Simulation summary

orthorhombic ZrNiGe (space group Pnma); DFT (r2SCAN); formation energy -0.8 eV per atom